DFT results

When BaPdBi [P6<sub>3</sub>/mmc] is calculated with r²SCAN+rVV10, the quadrupole coupling size (Pd) is 43.9 MHz, the highest NQR line (Pd) is 13.2 MHz, the field gradient Vzz (Bi) is -42.2 ×10²¹ V/m², the field gradient's asymmetry (Bi) is 0.00, the quadrupole coupling size (Bi) is 430 MHz and the highest NQR line (Bi) is 71.7 MHz.
We ran r2SCAN on Zr<sub>2</sub>Cu<sub>3</sub>Zn [P6<sub>3</sub>/mmc] and found that its quadrupole coupling size (Cu) is 4.27 MHz, its highest NQR line (Cu) is 2.31 MHz, its field gradient Vzz (Zn) is 0.98 ×10²¹ V/m², its field gradient's asymmetry (Zn) is 0.00, its quadrupole coupling size (Zn) is 2.90 MHz and its highest NQR line (Zn) is 0.870 MHz.
When ordered Zr<sub>0.5</sub>Ti<sub>0.5</sub>N [I4<sub>1</sub>/amd] is calculated with r2SCAN, the quadrupole coupling size (Ti) is 12.6 MHz, the highest NQR line (Ti) is 2.69 MHz, the field gradient Vzz (N) is 1.45 ×10²¹ V/m², the field gradient's asymmetry (N) is 0.76, the quadrupole coupling size (N) is 0.717 MHz and the highest NQR line (N) is 0.675 MHz.
When CsCmS<sub>2</sub> [R-3m] is calculated with r²SCAN+rVV10, the quadrupole coupling size (S) is 0.281 MHz and the highest NQR line (S) is 0.141 MHz.